1. NaBaP (space group P-62m): r2SCAN+rVV10, with polar phonons by Feynman's polaron mass of the holes' large polaron 0.477 mₑ